[r2SCAN+rVV10] Hf₀.₅Zr₀.₅O₂:Ba (Pca2₁, 3.12% cation-site substitution, 1.56% of O sites vacant for charge balance), clamped to the polar phase's (111) plane at +1% biaxial strain, in its own lowest orientation, one quasi-random Zr16Hf15BaO63 cell (remark: not checked against measurements): total energy difference with respect to the Pca2_1 ferroelectric film = 0.0 meV per formula unit
[DFT-PBEsol] HfO₂:Er (Pca2₁, 6.25% cation-site substitution, 1.56% of O sites vacant for charge balance), clamped to the polar phase's (001) plane at +2% biaxial strain, in its own lowest orientation, one quasi-random Hf30Er2O63 cell (remark: not checked against measurements): total energy difference with respect to the Pca2_1 ferroelectric film = -14.4 meV per formula unit
[HSE06 on r2SCAN+rVV10 geometries] monoclinic (P21/c) Hf0.5Zr0.5O2 with Al on 12.5% of the cation sites and compensating vacancies on 3.12% of the O sites, clamped to the polar phase's (001) plane at 0% biaxial strain, in its own lowest orientation, one quasi-random Hf14Zr14Al4O62 cell (remark: not checked against measurements; a more distorted form of the stress-free polar phase is lower): total energy difference with respect to the Pca2_1 ferroelectric film = -71.8 meV per formula unit
[r2SCAN+rVV10] monoclinic (P21/c) Hf0.5Zr0.5O2 with La on 6.25% of the cation sites and Ta on 6.25% of the cation sites, clamped to the polar phase's (001) plane at -2% biaxial strain, in its own lowest orientation, one quasi-random Hf14Zr14La2Ta2O64 cell (remark: not checked against measurements): total energy difference with respect to the Pca2_1 ferroelectric film = -8.7 meV per formula unit
[HSE06 on r2SCAN+rVV10 geometries] orthorhombic antipolar ZrO₂ (space group No. 61, Pbca) containing uncompensated oxygen vacancies on 3.12% of the O sublattice, clamped to the polar phase's (001) plane at 0% biaxial strain, in its own lowest orientation, Zr32O62 cell (remark: not checked against measurements): total energy difference with respect to the Pca2_1 ferroelectric film = -9.8 meV per formula unit
[r2SCAN+rVV10] Zn-substituted Pbca Hf₀.₅Zr₀.₅O₂ (antipolar orthorhombic), Zn/(all cations) = 3.12%, compensating O vacancy site fraction = 1.56%, clamped to the polar phase's (001) plane at -2% biaxial strain, in its own lowest orientation, one quasi-random Zr16Hf15ZnO63 cell (remark: not checked against measurements): total energy difference with respect to the Pca2_1 ferroelectric film = -43.2 meV per formula unit
[DFT-PBEsol] tetragonal (P42/nmc) ZrO2 with Nd on 6.25% of the cation sites and compensating vacancies on 1.56% of the O sites, clamped to the polar phase's (111) plane at +2% biaxial strain, in its own lowest orientation, one quasi-random Zr30Nd2O63 cell (remark: the same calculation in r2SCAN+rVV10 missed its lab check; the tetragonal cell is distorted, and is tetragonal only on average): total energy difference with respect to the Pca2_1 ferroelectric film = -14.1 meV per formula unit
[DFT-PBEsol] noncentrosymmetric orthorhombic Pca2₁ polymorph of ZrO₂, clamped to the polar phase's (011) plane at +2% biaxial strain, in its own lowest orientation (remark: not checked against measurements): total energy difference with respect to the Pca2_1 ferroelectric film = 0.0 meV per formula unit